DFT results

a-InGaZnO4, In atom (bonded to 5 O; 3.97 Å from the defect) at an O vacancy holding one H (charge +1; as H on metal; the missing O was bonded to 1 In, 1 Ga and 2 Zn; nearest metals Ga at 1.9 Å, In at 2.3 Å, Zn at 2.6 Å, Zn at 3.1 Å and In at 3.6 Å) by r2SCAN (remark: such values missed their lab check, which had only other elements; a learned potential made the glass; includes a lasting rearrangement of the glass) → quadrupole coupling C_Q of ¹¹⁵In -153 MHz, field-gradient asymmetry η 0.83